Crystal  Symmetry  Case  Method  Workfunction [eV]
VWHg (001)  P4/nmm  -  DFT-r2SCAN  4.45
Cu6Sn5  C2/c  (100) surface  RPBE  4.25
CoNi2B (111)  Pnma  -  DFT-r2SCAN  4.69
CoCu4Ge (001)  P21/m  spin polarisation off  DFT-r2SCAN  4.68
SmCo2Si2  I4/mmm  (103) surface, no spin  DFT-r2SCAN  3.99
breithauptite (NiSb)  P63/mmc  (20-21) surface, spin polarisation off  DFT-PBEsol  4.58
ordered AuGa0.5Al1.5 (111)  Pn-3m  -  DFT-r2SCAN  4.28
TaWPt2  P4/mmm  (001) surface  DFT-r2SCAN  4.48
NbPd3  P63/mmc  (0001) surface  DFT-PBEsol  4.93
Hf3TaWSi3N (11-20)  P-31m  -  DFT-PBEsol  4.42
MgZrAs2  P-3m1  (01-11) surface  DFT-r2SCAN  4.03
RhSb  Pnma  (210) surface  DFT-r2SCAN  4.83